DFT results

HSE06 predicts that interstitial H in amorphous In-Ga-Zn-O with an In:Ga:Zn atomic ratio of 10:1:1 (EF = E_CBM, μ = ½E(H₂)) (remark: a learned potential made the glass; not checked against measurements) has a standard deviation over samples of the formation energy at the most stable site (charge +1) of 0.11 eV and a standard deviation over samples of the formation energy at the most stable site (charge -1, counting only the hydride at -1) of 0.18 eV.

HSE06 gives interstitial H in amorphous InGaZnO4 (cooled at 270 K/ps) (Fermi level at the conduction band minimum, against ½H2) (remark: a learned potential made the glass; not checked against measurements) a standard deviation over samples of the formation energy at the most stable site (charge +1) of 0.16 eV and a standard deviation over samples of the formation energy at the most stable site (charge -1, counting only the hydride at -1) of 0.19 eV.

HISS gives interstitial hydrogen in amorphous gallium zinc oxide (Ga:Zn = 1:1) (EF = E_CBM, μ = ½E(H₂)) (remark: a learned potential made the glass; not checked against measurements) a standard deviation over samples of the formation energy at the most stable site (charge +1) of 0.13 eV and a standard deviation over samples of the formation energy at the most stable site (charge -1, counting only the hydride at -1) of 0.35 eV.